r²SCAN gives Co7Ir [Fm-3m, #225] a volume of 11.5 Å³ per atom.
r²SCAN gives SrIrAl5 [P4/mmm, #123] a volume of 19.3 Å³ per atom.
r²SCAN gives HfCo4Ru [F-43m, #216] a volume of 12.8 Å³ per atom.
r²SCAN gives Sr2Ru2Ge2C [C2/m] a volume of 20.4 Å³ per atom.
r²SCAN gives Ba2CuAu3Ga4 [P-4m2, #115] a volume of 22.3 Å³ per atom.
r²SCAN gives V6MnGa [Pm-3] a volume of 13.2 Å³ per atom.
r²SCAN predicts that AuRhO2 [P63/mmc, #194] has a volume of 12.7 Å³ per atom.
r²SCAN gives NiTiVS4 [Imma, #74] a volume of 17.1 Å³ per atom.
r2SCAN+rVV10 predicts that Na3La2ScSe6 [C2/m, #12] has a volume of 26.3 Å³ per atom.
r²SCAN predicts that Sr4Ga3Al [Pmm2] has a volume of 31.8 Å³ per atom.
r2SCAN+rVV10 predicts that Rb4U3PuTe8 [R-3m, #166] has a volume of 38.8 Å³ per atom.
r²SCAN predicts that Cs4NaCd3F12 [Im-3m, #229] has a volume of 17.8 Å³ per atom.
r2SCAN+U+rVV10 gives Na2AgNiBr6 [P1, #1] a volume of 26.0 Å³ per atom.
r2SCAN+U predicts that Li2CoCrO4 [P2/m] has a volume of 8.4 Å³ per atom.
r2SCAN+rVV10 gives Tl3Bi2ScTe6 [C2/m, #12] a volume of 33.6 Å³ per atom.
r²SCAN predicts that Sr4Pd [Pm-3m] has a volume of 45.5 Å³ per atom.